Calculated properties

We ran r²SCAN+rVV10 on a vacuum-separated Hf₀.₅Zr₀.₅O₂ (-111) slab containing 6 cation layers and constructed from the monoclinic structure (space group P21/c) (Hf and Zr in alternate planes, with 2 H2O taken up on each face, doped with 1 Sr for Hf and 1 O vacancy per 44 Å² cell, dopants in the second cation layer at the face with the higher vacuum level before doping) (remark: not checked against measurements) and found that its site-averaged strontium effective coordination number is 7.5, its average nearest-neighbor bond length of Sr is 2.469 Å, its average Bader charge of Sr is 1.60 e, its shortest Sr–V_O distance is 3.63 Å and its average bond vector change in regions remote from the dopants is 0.02 Å.